According to PET-OMAD-S (machine-learned potential), ordered Ta0.5Nb0.5Ru (No. 123) has a lowest zone-center optical phonon frequency (negative if imaginary) of 111.7 cm^-1.

According to DFT-r2SCAN, Au2 Nb1 V1 (No. 123) (under biaxial strain of +0.75% in the (110) plane) has a density of states within about 0.2 eV of the Fermi energy of 1.070 states/eV per atom, a ⟨vF⟩ of 3.506 10⁵ m/s, an energy difference ΔE with respect to the unstrained lattice of 0.773 meV/atom and an average in-plane stress (σxx + σyy)/2 (tensile > 0) of 1.351 GPa.

At the TM level, In1 S2 Y1 (No. 166) shows a harmonic mean of the directional hole effective masses of 0.303 m_0.

According to evGW0@PBEsol, NiAs-type BaO (No. 194) has a calculated E_gap of 3.92 eV. In the lab, BaO (Fm-3m) shows a band gap of 4.2 eV (single crystal).